formula, symmetry, case, method, remark, result
Rh5Sc2GeB2, P4/mbm, -, r2SCAN+SOC, "The undoped crystal's own electrons and holes change the coefficient by 10 μV/K or more up to 10²¹ per cm³ at 300 K, up to 10²¹ at 600 K and up to 10²¹ at 900 K, and the second set's often at heavier doping and lower temperature too. Those values, of which some even have their sign reversed, hang on the overlap, and on giving electrons and holes the same relaxation time. r2SCAN can close a real gap. HSE06 gives these bands no gap", undoped Seebeck coefficient α at 300 K (scattering rate ∝ DOS) -1 uV/K; undoped Seebeck coefficient α at 600 K (scattering rate ∝ DOS) -8 uV/K; undoped Seebeck coefficient α at 900 K (scattering rate ∝ DOS) -15 uV/K
IrCoAsO6, P-31c, T = 600 K, r2SCAN+U, -, phonon frequency below which 50% of the heat is carried 69 cm⁻¹; phonon frequency below which 90% of the heat is carried 183 cm⁻¹
TiHf2C3, P-3m1, -, DFT-r2SCAN, -, "root mean square atomic displacement (Hf, ∥ c, 298 K) 0.047 angstrom; square root of the mean-square displacement (MSD) of Hf along an axis normal to c at 298 K 0.044 angstrom; root mean square atomic displacement (Ti, ∥ c, 298 K) 0.050 angstrom; square root of the mean-square displacement (MSD) of Ti along an axis normal to c at 298 K 0.057 angstrom; root mean square atomic displacement (C, ∥ c, 298 K) 0.058 angstrom; square root of the mean-square displacement (MSD) of C along an axis normal to c at 298 K 0.058 angstrom"
HfCu4S4, I-42m, -, DFT-r2SCAN, signs depend on the cell's orientation, second-order nonlinear coefficient d14 -51.5 pm/V
AlGaZnHf, Pmmm, -, PBEsol+SOC, -, "ħω_p,a 6.1 eV; Drude plasma frequency along b 5.7 eV; ħω_p,c 5.8 eV"
Al2Ag2Te3Se, C2, -, DFT-r2SCAN, -, "n for E ∥ (θ = 78° from z, φ = 0° from x) 2.668; n for E ∥ (θ = 12° from z, φ = 180° from x) 2.710; index of refraction for b-polarized light 2.710"
trigonal yttrium oxide fluoride, -, -, DFT-r2SCAN, -, temperature coefficient of the valence band edge at 300 K (fixed lattice) 0.40 meV/K; ZPR_v at fixed lattice constants 361 meV; VBM renormalization at 300 K without thermal expansion 421 meV
Ca2Cu2HfS5, C2/m, -, DFT-r2SCAN, -, vibrational free energy F_vib at T = 50 K 34 meV atom⁻¹; vibrational free energy F_vib at T = 100 K 31 meV atom⁻¹; vibrational free energy F_vib at T = 200 K 13 meV atom⁻¹; vibrational free energy F_vib at T = 298 K -16 meV atom⁻¹; vibrational free energy F_vib at T = 600 K -145 meV atom⁻¹; vibrational free energy F_vib at T = 1000 K -375 meV atom⁻¹
AgInSeS, I212121, electrons, HSE06+SOC, -, max. power factor/τ (T = 300 K) 1.4 ×10¹⁰ W/(m K² s); max. power factor/τ (T = 600 K) 3.9 ×10¹⁰ W/(m K² s); max. power factor/τ (T = 900 K) 7.0 ×10¹⁰ W/(m K² s)
zinc indate, Pnma, -, DFT-r2SCAN, -, highest phonon frequency ω_max 732 cm⁻¹; highest longitudinal-optic mode frequency at the Brillouin zone centre 732 cm⁻¹; first moment of the normalized phonon density of states 320 cm⁻¹; first-moment Debye temperature 613 K; largest frequency gap in the phonon band structure 0 cm⁻¹; zero-point energy (ZPE) 59.4 meV atom⁻¹
SnAuNb2, I4/mmm, -, DFT-r2SCAN, -, temperature coefficient of resistance (TCR) at 300 K 0.36 % per K; resistivity ρ at T = 77 K 2.0 μΩ cm; lowest 8 nm nanowire resistivity among the three axes at 300 K 28 μΩ cm; current-weighted electron mean free path at 300 K 14 nm; Drude lifetime τD at T = 300 K 18 fs; carrier thermal conductivity at 300 K according to the Wiedemann–Franz law 58 W m-1 K-1
GeSi7O16, P3121, -, DFT-HSE06, -, ion-clamped dielectric constant 2.40; index of refraction (n) 1.55; birefringence Δn 0.009; sub-bandgap reflectance 0.046; electronic polarisability 23.2 Å³ per formula unit